First-principles data

1. 5-fold site on the ScF$_3$(100) surface, reaction Sc* + F* + H2O(g) → Sc(OH)* + HF(g) at a top Sc atom (originally bonded to 5 F), cell area 1.62 nm²: RPBE//r²SCAN+rVV10 (remark: not checked against measurements; includes a rearrangement of the surface) ΔE of ligand uptake 0.65 eV
2. ZnF2(110), reaction Zn(OH)* + F* + H2O(g) → Zn(OH)2* + HF(g) at a top Zn atom (originally bonded to 5 F), 1.65 nm² cell: ωB97M-V//r²SCAN+rVV10 (remark: not checked against measurements) ΔE of ligand uptake 0.15 eV
3. clean monoclinic ZrO$_2$($\bar{1}$11) surface, reaction Zr(dmae)2* + Hdmae(g) → Zr(dmae)3* + H* (on O) (dmae = 2-dimethylaminoethoxide) at a top Zr atom (originally bonded to 6 O), cell area 1.33 nm²: r²SCAN+rVV10 (remark: not checked against measurements; a state may be metastable; crowded by its periodic images) ΔE of ligand uptake -1.29 eV
4. InF$_3$ (01$\bar{1}$2) surface, reaction In(OiPr)* + F* + iPrOH(g) → In(OiPr)2* + HF(g) at a top In atom (originally bonded to 6 F), cell area 1.17 nm²: rev-vdW-DF2//r²SCAN+rVV10 (remark: not checked against measurements; a state may be metastable) ΔE of ligand uptake 0.28 eV
5. δ-ZnCl$_2$ (100) slab, reaction Zn(Me2amd)* + Cl* + H(Me2amd)(g) → Zn(Me2amd)2* + HCl(g) (Me2amd = N,N'-dimethylacetamidinate) at a top Zn atom (originally bonded to 4 Cl), cell area 1.82 nm²: rev-vdW-DF2//r²SCAN+rVV10 (remark: not checked against measurements; a state may be metastable) ΔE of ligand uptake 0.80 eV
6. non-crystalline GaF$_3$, reaction Ga(C2H5)2* + F* + C2H6(g) → Ga(C2H5)3* + HF(g) at a top Ga atom (originally bonded to 5 F), cell area 1.39 nm²: RPBE//r²SCAN+rVV10 (remark: not checked against measurements; a state may be metastable; one site of one small amorphous model) ΔE of ligand uptake 1.39 eV
7. β-phase ZrF$_4$(100) with a single added ZrF$_4$ unit, reaction Zr(N2H4)* + N2H4(g) → Zr(N2H4)2* at the added Zr atom (originally bonded to 6 F), cell area 1.54 nm²: ωB97M-V//r²SCAN+rVV10 (remark: not checked against measurements; a state may be metastable) ΔE of ligand uptake -1.42 eV
8. SnF$_4$ (001) surface, reaction Sn* + F* + CH3COOH(g) → Sn(CH3COO)* + HF(g) at a top Sn atom (originally bonded to 6 F), cell area 1.65 nm²: HSE06-D3(BJ)//r²SCAN+rVV10 (remark: not checked against measurements) ΔE of ligand uptake -0.13 eV
9. YF$_3$(010) surface with one added formula unit of YF$_3$, reaction Y* + F* + Hhfac(g) → Y(hfac)* + HF(g) at the added Y atom (originally bonded to 6 F), cell area 1.66 nm²: ωB97M-V//r²SCAN+rVV10 (remark: not checked against measurements) ΔE of ligand uptake -0.62 eV
10. α-AlF3(01-12) at its sixfold site, reaction Al(Me2amd)2* + F* + H(Me2amd)(g) → Al(Me2amd)3* + HF(g) (Me2amd = N,N'-dimethylacetamidinate) at a top Al atom (originally bonded to 6 F), 1.92 nm² cell: HSE06-D3(BJ)//r²SCAN+rVV10 (remark: not checked against measurements; a state may be metastable) ΔE of ligand uptake 1.22 eV
11. CuCl (110) surface, reaction Cu* + Cl* + Hdmae(g) → Cu(dmae)* + HCl(g) (dmae = 2-dimethylaminoethoxide) at a top Cu atom (originally bonded to 3 Cl), cell area 1.60 nm²: HSE06-D3(BJ)//r²SCAN+rVV10 (remark: not checked against measurements; the whole slab distorted, so it may not be the real surface) ΔE of ligand uptake 0.52 eV
12. β-ZrF4(100) with one added ZrF4 unit, reaction ZrI3* + F* + HI(g) → ZrI4* + HF(g) at the added Zr atom (originally bonded to 6 F), 1.54 nm² cell: rev-vdW-DF2//r²SCAN+rVV10 (remark: not checked against measurements) ΔE of ligand uptake 0.78 eV
13. Ni(111) carrying one adatom, reaction Ni(CO)3* + CO(g) → Ni(CO)4* at the added Ni atom (originally bonded to 3 Ni), cell area 1.30 nm²: RPBE//r²SCAN+rVV10 (remark: not checked against measurements; a ligand lies nearer to the terrace than to the adatom; a state may be metastable) ΔE of ligand uptake -1.01 eV
14. CrF3(01-12) at its fivefold site, reaction Cr* + F* + Al(CH3)3(g) → Cr(CH3)* + AlF(CH3)2(g) at a top Cr atom (originally bonded to 5 F), 1.27 nm² cell: rev-vdW-DF2//r²SCAN+rVV10 (remark: not checked against measurements; its electronic state is in doubt) ΔE of ligand uptake -0.27 eV
15. non-crystalline HfOF$_2$, reaction Hf(HCOO)* + F* + HCOOH(g) → Hf(HCOO)2* + HF(g) at a top Hf atom (originally bonded to 6 F), cell area 1.39 nm²: ωB97M-V//r²SCAN+rVV10 (remark: not checked against measurements; a state may be metastable; one site of one small amorphous model) ΔE of ligand uptake -0.49 eV
16. fluorinated α-Al2O3(0001), with 10.2 F per nm², reaction Al* + F* + SiCl4(g) → AlCl* + SiFCl3(g) at a top Al atom (originally bonded to 3 F and 3 O), in a rebuilt form of the surface, 1.37 nm² cell: HSE06-D3(BJ)//r²SCAN+rVV10 (remark: not checked against measurements; the surface has many rebuilt forms, and lower ones may exist) ΔE of ligand uptake -0.57 eV